DFT results

When 1L-BiOBr/1L-GaS is calculated with r2SCAN+rVV10, the binding energy is 11.87 meV/Å², the spacing is 3.422 Å and the interface dipole is -0.014 eV.

We ran r2SCAN+rVV10 on Cmcm TiSi2(010) on P42/mnm TaO2(110) and found that its work of separation is 2.10 J/m² and its shortest distance across is 1.74 Å.

We ran r2SCAN+rVV10 with HSE06 band edges on Cu3Au(111) on Ga2O3(100) (β-gallia type) and found that its electron barrier is 0.78 eV.

We ran r2SCAN+rVV10 with HSE06 band edges on an I-42d SiO2(101)/Fm-3m CaF2(111) junction and found that its valence offset (film less substrate) is 0.31 eV and its conduction offset (film less substrate) is -1.35 eV.